Simulation summary

r2SCAN+rVV10 gives Cd4ZnTe5 (I-4) (temperature: 300) a r2SCAN-BTE phonon thermal conductivity at 300 K, maximised over all directions of 4.26 W/m·K, an isotopically pure average lattice thermal conductivity at 300 K (r2SCAN, BTE) of 4.10 W/m·K, a Γ_4ph/Γ_total of heat-carrying phonons at 300 K (r2SCAN, BTE) of 24.9 %, a phonon mean free path at 50% cumulative lattice thermal conductivity at 300 K (BTE, r2SCAN) of 167.6 nm, a BTE-calculated LTC along the a axis at 300 K using r2SCAN of 4.26 W/m·K and a b-axis lattice thermal conductivity at 300 K from the Boltzmann transport equation with r2SCAN of 4.26 W/m·K. r2SCAN+rVV10 gives defect chalcopyrite cadmium aluminum selenide a r2SCAN-BTE phonon thermal conductivity at 300 K, maximised over all directions of 4.85 W/m·K. r²SCAN gives CaNb2O4 (Pbcn, No. 60) (temperature: 300) a r2SCAN-BTE phonon thermal conductivity at 300 K, maximised over all directions of 22.04 W/m·K, an isotopically pure average lattice thermal conductivity at 300 K (r2SCAN, BTE) of 15.38 W/m·K, a Γ_4ph/Γ_total of heat-carrying phonons at 300 K (r2SCAN, BTE) of 3.9 %, a phonon mean free path at 50% cumulative lattice thermal conductivity at 300 K (BTE, r2SCAN) of 33.3 nm, a BTE-calculated LTC along the a axis at 300 K using r2SCAN of 4.49 W/m·K and a b-axis lattice thermal conductivity at 300 K from the Boltzmann transport equation with r2SCAN of 18.83 W/m·K. r²SCAN gives gallium phosphide a r2SCAN-BTE phonon thermal conductivity at 300 K, maximised over all directions of 102.30 W/m·K and a lattice thermal conductivity enhancement on isotopic purification at 300 K (r2SCAN) of 10.72 %.